When GeSiS₄ in I4̄ is calculated with DFT-r2SCAN, the refractive index for light polarized perpendicular to the c axis is 2.256 and the n (E ∥ c) is 2.298.

When Tl4GeS4 in Cc is calculated with r2SCAN and r2SCAN+rVV10 (remark: signs depend on the cell's orientation), the electronic contribution to the electro-optic coefficient r11 is -1.68 pm/V, the electronic contribution to the electro-optic coefficient r42 is -0.45 pm/V, the electronic contribution to the electro-optic coefficient r31 is -0.32 pm/V, the electronic contribution to the electro-optic coefficient r51 is 0.27 pm/V, the electronic contribution to the electro-optic coefficient r33 is 0.71 pm/V and the electronic contribution to the electro-optic coefficient r13 is 0.23 pm/V.

When K₂Na₃P₃O₁₀ in C2/c is calculated with DFT-r2SCAN, the rms vibrational amplitude of potassium along a single axis at T = 0 K is 0.063 angstrom, the rms vibrational amplitude of sodium along a single axis at T = 0 K is 0.068 angstrom, the rms vibrational amplitude of phosphorus along a single axis at T = 0 K is 0.045 angstrom and the rms vibrational amplitude of oxygen along a single axis at T = 0 K is 0.064 angstrom.

We ran DFT-r2SCAN on K2Sm2IrO7 in R-3c and found that its heat of formation is -2.3 eV/atom.